At the PBEsol level, cubic Fe₃Ag (space group Pm-3m) shows a volume per atom of 13 Å³/atom.